Calculated properties

The (110) facet of MoW2Nb2 (Fmm2) (5.2 Å thick layer) was studied in HSE06, where its electron work function equals 3.97 eV.

Within N12, a calcium-on-zinc substitution (Ca_{Zn}) in wolframite-type WZnO4 (substitution level 1/4) (remark: doubtful: it includes the strain energy of another functional's geometry) is found to have a substitutional energy of -3.54 eV.

Hf4Zr2TiN7 (R3m) was studied in WC (remark: doubtful: it includes the strain energy of another functional's geometry), where its E_f equals -2.15 eV atom⁻¹.

Within r²SCAN, the (100) facet of WU2 (I4/mmm) (6.8 Å thick layer) is found to have a mean nearest-neighbour distance of 2.642 Å, a film thickness t from the outermost nuclear positions of 4.735 Å and a closest atom–atom distance of 2.571 Å.

Within r2SCAN+SOC, an atomically thin sheet of BiZnCu is found to have an electron work function of 4.00 eV.

Sn4Ge6S2TeSe7 (Pm) was studied in HSE06 (remark: doubtful: it includes the strain energy of another functional's geometry), where its mixing energy relative to Sn2Ge3SSe4 and Sn2Ge3STe4 in the R3m structure equals 1.722 meV per atom.

A neutral Ta vacancy in TaV2 (P63/mmc) (36-atom cell, Ta-rich) was studied in r2SCAN+SOC, where its energy of formation equals 6.46 eV.

Within r2SCAN+rVV10, Ni2SnSb (Pmmn) is found to have a theoretical bandgap of 0.00 eV.

Within PBEsol+SOC, the (100) surface of YCoRuGe2 (I-4m2) (4.0 Å film) (remark: doubtful) is found to have a net magnetic moment μ of 0.16 μ_B/atom.

Within HSE12s, a bismuth-on-titanium substitution (Bi_{Ti}) (site 3 of 3) in Ti3ZrHf2N6 (Cm) (x_Bi = 16.7%) (remark: doubtful: the cells may differ in a second way, such as a distortion that only some of them made, so their differences needn't come from the stated change) is found to have a density of states N(E) averaged over approximately E_F ± 0.4 eV of 0.186 states/eV per atom.

Within PET-OMat-S (machine-learned potential), Li7Na (Im-3m) is found to have an alloy formation energy referenced to the Im-3m phases of sodium and lithium of 26.19 meV per atom and a ν_H of 0.347.

Within LDA, a neutral vacancy on the tantalum sublattice (V_{Ta}) (site 1 of 2) in TaTiCrC3 (Cm) (24-atom supercell) is found to have a density of states N(E) averaged over approximately E_F ± 0.4 eV of 0.430 states/eV per atom, a total magnetization of the cell of 0.001 Bohr magnetons and a maximum atom-resolved spin moment of 0.001 Bohr magnetons.

ZnNiIrTa (I-4m2) was studied in r²SCAN, where its density of states N(E) averaged over approximately E_F ± 0.4 eV equals 0.454 states/eV per atom.

Within HSEsol, a neutral vacancy on the gallium sublattice (V_{Ga}) in GaTa6Sb (Pm-3) (32-atom supercell) is found to have a density of states N(E) averaged over approximately E_F ± 0.4 eV of 0.802 states/eV per atom.

Within PBEsol, the (001) facet of AuCo8 (I4/mmm) (3.5 Å thick layer) is found to have a surface energy γ of 2.57 J m-2.

The (110) facet of Mg2NF (I41/amd) (8.9 Å thick layer) was studied in SevenNet-l3i5 (machine-learned potential), where its surface energy γ equals 1.81 J m-2.

The (100) facet of Ni2CeP2 (I4/mmm) (3.9 Å thick layer) was studied in PBEsol, where its density of states N(E) averaged over approximately E_F ± 0.2 eV equals 1.983 states/eV per atom, its spin polarisation near the Fermi level equals 74.40 % and its maximum atom-resolved spin moment equals 0.843 Bohr magnetons.

Within PET-MAD-S 1.6 (machine-learned potential), the (100) facet of SnIn2ZnSb4 (I-42m) (9.6 Å thick layer) is found to have a surface energy γ of 0.74 J m-2.

La2Se2HF (P-6m2) was studied in r²SCAN, where its unit-cell parameter a equals 4.182 Å and its unit cell dimension c equals 8.150 Å.

Lu8O8H5F3 (R3m) was studied in r2SCAN+rVV10, where its directional harmonic mean hole mass ⟨1/m_h*⟩⁻¹ equals 2.259 m₀ and its mixing energy relative to LuOF and LuOH in the R-3m structure equals 12.07 meV per atom.

Within r²SCAN, Ir8Cr (I4/mmm) is found to have a volume per atom of 14.0 A^3/atom.

MnPbBr4 (P2/m) was studied in HSE06+D3, where its volume per atom equals 32.1 A^3/atom.

Within r²SCAN, Zn substituting for In (site 1 of 2) in In2AlAs3 (P63mc) (1 in 16) is found to have a substitutional energy of 0.62 eV.

PtRu3W2 (P1) was studied in vdW-DF2, where its density of states N(E) averaged over approximately E_F ± 0.4 eV equals 0.973 states/eV per atom.